Computed values

## low-density non-crystalline InGaZnO4 (mass density 5.53 g/cm³), O atom (neighbours Ga at 1.96 Å (which has 4 O), In at 2.21 Å (5 O), In at 2.21 Å (5 O), In at 2.23 Å (6 O)), quenched sample no. 8, free of defects
HSE06 ΔSCF on r²SCAN geometries results
remark: not checked against measurements; a learned potential made the glass
core-level O 1s binding-energy shift (relative to its element's mean in the defect-free film): 0.43 eV